Calculated properties

thermal ALD of platinum on Pt(111) with PtF6 as the precursor and 1,3-cyclohexadiene as the co-reactant, doses: 10 Pa for 2 s then 100 Pa for 10 s, with 5 s purges, chd: 1,3-cyclohexadiene | a mean-field microkinetic model on optB88-vdW//rev-vdW-DF2 (worse than guessing on published processes) (remark: this model missed its lab check; no growth of Pt, with solid C favoured; that may be false, as this functional puts deposition too far uphill) | net Pt gain per ALD cycle at a substrate temperature of 300 °C: 0.00 atoms/nm² | net Pt gain per ALD cycle at a substrate temperature of 400 °C: -0.010 atoms/nm²